Computed values

| crystal | space group | functional | E$_{form}$ [eV atom⁻¹] |
|---|---|---|---|
| orthorhombic Sb$_2$GaPAs$_2$ | No. 44 | PBEsol | 0.00 |
| HfPt2SSe5 | P3m1 | rev-vdW-DF2 | -0.70 |
| trigonal Mg$_6$Ir$_2$Ag | No. 164 | MACE-MPA-0 (machine-learned potential) | -0.28 |
| Cu3In2Bi | Amm2 | SevenNet-0 (machine-learned potential) | 0.14 |